DFT results

tetragonal Sr4GeS5 (space group No. 79), at 4 GPa by r2SCAN meta-GGA (remark: without LO-TO splitting) => top optical phonon 269 cm-1
cubic Pd3Cd (space group No. 221) by mTASK => density of states within about 0.2 eV of the Fermi level 0.873 states/eV per atom
rhombohedral K2Li2SrP2 (space group No. 166) by revTPSS (remark: doubtful: it includes the strain energy of another functional's geometry) => energy of formation -0.66 eV/atom
LaCo (space group Cmcm) by HSE06 hybrid DFT => net moment 0.27 μB/atom
tetragonal niobium trialuminide (space group No. 123) by HSE06 hybrid DFT => volume 16.6 Å³/atom
CaGeN (space group P4/nmm), +2% uniaxial strain along [001] by DFT (PBEsol) => volume 15.8 Å³/atom
tetragonal HfSnTe4 (space group No. 82) by DFT (PBEsol) => lowest optical phonon at the zone centre (negative if imaginary) 26.37 cm⁻¹
monoclinic ZnCd3S2Se2 (space group No. 8) by rev-vdW-DF2 => volume 26.3 Å³/atom
hexagonal NbIrP (space group No. 189) by PET-MAD-S 1.6 (machine-learned potential) => volume 14.6 Å³/atom
α-PbO2-type calcium chloride by DFT (PBEsol) (remark: doubtful: two programs disagree under PBEsol) => mean linear thermal expansion coefficient at 300 K 13.18 10⁻⁶/K; vs measured: CaCl2 (Pnnm): linear thermal expansion coefficient = 22.3 10⁻⁶/K (300 to 463 K)
trigonal Hf2Sn3S10 (space group No. 164) by optPBE-vdW => mean electron mass 0.51 m_e
rhombohedral Cd4Zn3S6Se (space group No. 160), at 4 GPa by DFT-LDA => calculated band gap 0.62 eV